Simulation summary

According to r2SCAN+U, Nd3Cu2Hf(PO4)(SO4)3(TeO3)4 [P1] (remark: 4f moments left out) has a max. atomic moment of 0.74 μ_B, a saturation magnetisation μ_0M_s of 0.00 T and an E(lowest non-FM order) − E(FM) of -1 meV per magnetic atom.